Computed values

| formula | space group | system | method | remark | result |
|---|---|---|---|---|---|
| CrC | Cmcm | - | SCAN+rVV10 | - | mean atomic volume 8 Å³/atom |
| LiC2HO2 | P-1 | +1.5% [100] uniaxial strain | r2SCAN+D3(BJ) | - | one-third of the trace of the high-frequency dielectric tensor 2.641; direction-averaged n(0) 1.625 |
| ScAcTeO6 | P312 | +2% [0001] uniaxial strain | DFT-r2SCAN | - | strain-induced change in total energy 2.103 meV atom⁻¹; uniaxial normal stress (compression negative) 2.316 GPa |
| YSi2NbO8 | I-4m2 | - | DFT-r2SCAN | - | calculated lowest direct bandgap 3.163 eV |
| Au2Pd2Sr2SiGe3 | C2 | - | PET-OMat-S (machine-learned potential) | - | mean atomic volume 21 Å³/atom |
| InAlS3 | R3m | - | r2SCAN+D3(BJ) | doubtful: two programs disagree under rev-vdW-DF2 | directionally averaged hole effective mass (harmonic mean) 0.839 m0 |
| GaCuSeS | Cc | - | DFT-PBEsol | - | mean atomic volume 20 Å³/atom |
| BeHgMgTe3 | Imm2 | - | DFT-r2SCAN | without LO-TO splitting | highest-frequency Γ mode without LO–TO splitting 428 cm^-1 |
| V5Si | Cmmm | under 4.5 GPa | HISS | - | mean atomic volume 12 Å³/atom |
| Sc2SbSe | R3m | - | DFT-r2SCAN | - | near-Fermi-level density of states (DOS, window half-width ≈ 0.2 eV) 0.665 states/eV per atom; average electron speed at the Fermi level 2.883 10⁵ m/s; direction-averaged ω_p 2.866 eV; basal-plane Drude plasma energy ħω_p 3.232 eV; unscreened plasma frequency along c 1.938 eV; ρ × λ (directional average) 19.23 10⁻¹⁶ Ω m² |
| ε-InSe | - | under +1.12% shear between [1-100] and [0001] | PET-OMAD-S+D3(BJ) (machine-learned potential) | - | minimum optical phonon frequency ω_min at the Γ point (imaginary modes negative) 23.56 cm^-1 |
| Bi2Pd | I4/mmm | - | DFT-HSE06 | without LO-TO splitting | highest-frequency Γ mode without LO–TO splitting 102 cm^-1 |
| InAgCa2Te4 | I-42m | - | DFT-r2SCAN | - | minimum optical phonon frequency ω_min at the Γ point (imaginary modes negative) 29.84 cm^-1; Tr(κ_L)/3 at 300 K 0.744 W/m·K; κ_L (⊥ c, 300 K) 0.862 W/m·K; c-axis phonon thermal conductivity κ_ph at T = 300 K 0.508 W/m·K; Tr(κ_L)/3 at 300 K with zero isotopic mass variance 0.747 W/m·K |
| ZrScY2P4 | P2/m | - | DFT-PBEsol | - | bulk modulus 108 GPa |
| AlZnCuTi | F-43m | using the TiPdZnAl cell parameters | OFR2 | - | calculated band gap 0.0 eV |
| L12 Pd3Pt | - | - | DFT-r2SCAN | - | a-axis length 3.912 Å; ρ_calc 14.26 g cm⁻³; mean NN distance 2.766 Å; average bond length from Pd to its 12 closest atoms 2.766 Å |